{"compound": "cubic strontium titanium oxide", "system": "calcium incorporated on the titanium sublattice", "method": "DFT (r2SCAN)", "nearest-neighbour distance dNN of Ca (neighbour: O), charge 0 [Å]": 2.14, "off-center displacement of Ca (charge state 0) [Å]": 0.21, "nearest-neighbour distance dNN of Ca (neighbour: O), charge -2 [Å]": 2.15, "off-center displacement of Ca (charge state -2) [Å]": 0.00}